Computed values

Compound  Symmetry  System  Method  Remark  Result
NbSn$_2$(001)  Fddd, no. 70  outermost layer Sn, subsurface Nb and, on the other side, outermost layer 2 Sn, subsurface Sn  r²SCAN  -  surface energy averaged over both terminations 1.11 J/m2; mean tensile surface stress averaged over in-plane directions 1.2 N/m
FeSbTe  P21/c  (100) surface, ending in Te over Fe  r²SCAN  -  mean in-plane tensile surface stress 0.0 N/m
alpha-AgGaO$_2$(01-12)  -  outermost layer O, subsurface AgGa  r²SCAN  -  surface energy σ 0.82 J/m2
Cd$_2$HgO$_3$  R-3m, no. 166  v$_\text{Hg}$ center  r²SCAN with HSE06 band edges  further charges may be stable  unpaired electron number in the q = +2 state 2; unpaired electron number in the q = +1 state 1
SSeW  P-6m2, no. 187  N$_\text{S}$ center, growth conditions most conducive to defect formation  r²SCAN+rVV10 with HSE06 band edges  further charges may be stable  midgap formation energy 1.16 eV
full-Heusler GaNbNi$_2$(111)  -  outermost layer a half layer of Ga, subsurface Ni  r²SCAN  -  surface energy σ 2.02 J/m2
CaN$_6$  Fddd, no. 70  C$_\text{N}$ center, Wyckoff site 16g, x = 0.12, y = 0.12, z = 0.5  r²SCAN with HSE06 band edges  further charges may be stable  unpaired electron number in the q = 0 state 1; unpaired electron number in the q = -1 state 0.00
AlAsGaP  R3m, no. 160  v$_\text{P}^{0}$ center, in the phosphorus-rich limit  r²SCAN  -  energy of formation 4.16 eV
MgSe$_2$Zn(001)  P-4m2, no. 115  outermost layer a half layer of Zn, subsurface Se, from the bulk band edges  HSE  -  ionization energy 6.45 eV
AlGePd$_5$(001)  P4/mmm, no. 123  outermost layer a half layer of Ge, subsurface 2 Pd  r²SCAN  -  change in distance of the outermost Ge atoms from the slab midplane on relaxation -0.35 Å
BaBrHO  Pnma, no. 62  N$_\text{O}$ center  r²SCAN with HSE06 band edges  -  unpaired electron number in the q = +2 state 1; unpaired electron number in the q = +1 state 0.00; unpaired electron number in the q = 0 state 1; unpaired electron number in the q = -1 state 0.00
MgBeSn2P4  I-4  Sn vacancy, site 2d at 0 0.5 0.75  r²SCAN with HSE06 band edges  further charges may be stable  unpaired electron number in the q = +2 state 0.00; unpaired electron number in the q = +1 state 1; unpaired electron number in the q = 0 state 0.00